zirconium(IV) chloride in #13, uniaxial [100] strain of -1%; DFT-LDA (remark: doubtful); mean electron mass: 3.11 m_e
CdMgTe$_{2}$ in #156, under 2 GPa; GLLB-SC; mean electron mass: 0.15 m_e
Bi$_{2}$GeSb$_{2}$Te$_{7}$ in #164; GLLB-SC; mean electron mass: 0.13 m_e
bismuth niobate in #115; DFT (PBE) (remark: doubtful); mean electron mass: 0.73 m_e
Mg3InAlO6 in R3m, at 10 GPa; DFT (PBEsol); mean electron mass: 0.41 m_e
HfPtSi in #216; DFT (r2SCAN); mean electron mass: 1.02 m_e
alpha-aluminium arsenate, in the unit cell of AlPO$_{4}$; DFT-LDA; mean electron mass: 0.51 m_e
zirconium germanate in #115; DFT (r2SCAN); mean electron mass: 0.30 m_e
YAl3B2N6 in P3m1; DFT-LDA; mean electron mass: 1.54 m_e
cesium hexaiodostannate(IV) double perovskite, uniaxial [111] strain of -2.25%; DFT (PBE) (remark: doubtful: the gap is so narrow that the bands may be inverted); mean electron mass: 0.24 m_e
thallium pyrovanadate in #164, uniaxial [1$\bar{1}$00] strain of +2%; DFT (r2SCAN) (remark: doubtful); mean electron mass: 1.40 m_e
Mo$_{2}$S$_{3}$Te, nanosheet; DFT (PBE); mean electron mass: 0.52 m_e
HfO$_{6}$Pb$_{2}$Zr in #99, ε$_{biax}$ = +2% in the (100) plane; DFT (PBE); mean electron mass: 0.33 m_e
MoS$_{2}$Se$_{2}$W in #6, ε$_{biax}$ = -4.5% in the (001) plane; PBE+D3(BJ) (remark: doubtful); mean electron mass: 0.42 m_e
Ba$_{2}$Bi$_{2}$O$_{5}$ in #14, ε$_{biax}$ = -1.2% in the (001) plane; BLYP; mean electron mass: 0.61 m_e
orthorhombic zinc germanium nitride in #33, shear strain of +3% between the [001] and [010] directions; DFT (PBEsol); mean electron mass: 0.18 m_e
indium monosulfide, nanosheet, uniaxial Δa/a$_{0}$ = -1.2%, with a the shortest lattice vector; PBE+D3(BJ)+SOC; mean electron mass: 0.25 m_e
O$_{6}$PbSrTi$_{2}$ in #123, +2% equibiaxial strain in (001), other strain components zero; DFT (PBEsol); mean electron mass: 0.61 m_e
SiO2 in P6222; DFT (r2SCAN); mean electron mass: 0.52 m_e; vs expt.: SiO2 (amorphous): electron mass 0.5 m_e (film, tunnelling effective mass, thermally grown thin oxide, Fowler-Nordheim tunnelling)
strontium aluminum niobate in #123; DFT (r2SCAN) (remark: doubtful); mean electron mass: 0.43 m_e
InGa3Al3P7 in Cm; rSCAN (remark: doubtful); mean electron mass: 0.37 m_e
kochkarite (Bi$_{4}$PbTe$_{7}$), uniaxial [11$\bar{2}$0] strain of +0.8%; PBE+D3(BJ); mean electron mass: 0.11 m_e; vs expt.: Bi4PbTe7 (P-3m1): electron mass 0.29 m_e (298 K, effective carrier mass, strongly degenerate n-type, plasma-edge reflectivity)
GeMg$_{2}$O$_{6}$Ti in #146, ε$_{biax}$ = -1.6% in the (0001) plane; DFT (PBE); mean electron mass: 1.45 m_e
cubic perovskite RbPbCl3 in Pm-3m, at 0.5 GPa; DFT (r2SCAN); mean electron mass: 0.27 m_e
Pb2ZrTiO6 in Pmm2, -1% uniaxial strain along [001]; DFT-LDA; mean electron mass: 0.49 m_e
CdIn$_{4}$Se$_{8}$Zn in #5, uniaxial [001] strain of +1%; DFT (PBEsol); mean electron mass: 0.10 m_e
STeZn$_{2}$ in #156, ε$_{biax}$ = -0.75% in the (11$\bar{2}$0) plane; DFT (PBEsol) (remark: doubtful: the gap is so narrow that the bands may be inverted); mean electron mass: 0.12 m_e
GeN$_{8}$Si$_{3}$Zn$_{4}$ in #1; DFT (r2SCAN); mean electron mass: 0.30 m_e
AlBiSe$_{3}$ in #161; PBE+D3(BJ); mean electron mass: 0.38 m_e
InO$_{6}$Sc$_{2}$Y in #146, ε$_{biax}$ = +1.5% in the (0001) plane; GLLB-SC; mean electron mass: 0.56 m_e
GeS$_{2}$Se$_{2}$Si in #5, uniaxial [001] strain of +0.5%; DFT (PBEsol); mean electron mass: 0.55 m_e
CdO$_{2}$Sn in #99; r²SCAN+D3(BJ); mean electron mass: 0.34 m_e